[r²SCAN] Hf8C2O (C2/m, monoclinic), interstitial Cl (Cl_i): binding energy of one added Cl atom = 0.63 eV, volume that one added Cl atom takes up = 11.4 Å³, change of the cell's net moment with one Cl atom added = 0.00 μB
[r²SCAN] yttrium cyanamide (C2/m, monoclinic), interstitial Cl (Cl_i) (remark: may include the filling of a band): binding energy of one added Cl atom = -0.94 eV
[r²SCAN] Mo3Zn3N (Fd-3m, cubic), interstitial Cl (Cl_i) (remark: with one N atom pushed out of its site, with the framework broken): binding energy of one added Cl atom = -4.38 eV
[r²SCAN] gadolinium ruthenate (Fd-3m, cubic), interstitial Cl (Cl_i) (remark: with one O atom pushed out of its site, with the framework broken): binding energy of one added Cl atom = -3.84 eV
[r²SCAN] Nb14S5 (Pnma, orthorhombic), interstitial Cl (Cl_i): binding energy of one added Cl atom = -2.04 eV, volume that one added Cl atom takes up = 17.5 Å³, change of the cell's net moment with one Cl atom added = 0.00 μB
[r²SCAN] Ta3Ru5B2 (P4/mbm), interstitial Cl: binding energy of one added Cl atom = -5.09 eV, volume that one added Cl atom takes up = 17.7 Å³, change of the cell's net moment with one Cl atom added = 0.00 μB
[r²SCAN] Zr3N (R-3c, rhombohedral), interstitial Cl (Cl_i): binding energy of one added Cl atom = 0.93 eV, volume that one added Cl atom takes up = 12.0 Å³, change of the cell's net moment with one Cl atom added = 0.00 μB
[r²SCAN] Pt3Si2 (Cmcm, orthorhombic), interstitial Cl (Cl_i) (remark: with the framework broken): binding energy of one added Cl atom = -2.08 eV
[r²SCAN] CoNi3Si4 (P21/m, monoclinic), interstitial Cl (Cl_i) (remark: with the framework broken): binding energy of one added Cl atom = -4.56 eV
[r²SCAN] AlHf4N3 (P63/mmc), interstitial Cl: binding energy of one added Cl atom = -0.90 eV, volume that one added Cl atom takes up = 14.2 Å³, change of the cell's net moment with one Cl atom added = 0.00 μB
[r²SCAN] Ti2C (Fd-3m), interstitial Cl: binding energy of one added Cl atom = 1.53 eV, volume that one added Cl atom takes up = 13.7 Å³, change of the cell's net moment with one Cl atom added = 0.00 μB
[r²SCAN] MgZr2N3 (Pnma, orthorhombic), interstitial Cl (Cl_i) (remark: with the framework broken): binding energy of one added Cl atom = -4.97 eV
[r²SCAN] FeAl6 (Cmcm, orthorhombic), interstitial Cl (Cl_i): binding energy of one added Cl atom = -1.95 eV, volume that one added Cl atom takes up = 21.9 Å³, change of the cell's net moment with one Cl atom added = 0.00 μB
[r²SCAN] scheelite-type YVO4 (I41/a), interstitial Cl (remark: with the framework broken): binding energy of one added Cl atom = -4.59 eV
[r²SCAN] Nb4O5 (P42/nmc, tetragonal), interstitial Cl (Cl_i) (remark: may include the filling of a band): binding energy of one added Cl atom = -4.11 eV
[r²SCAN] zirconium digermanide (Cmcm, orthorhombic), interstitial Cl (Cl_i) (remark: with the framework broken): binding energy of one added Cl atom = -3.77 eV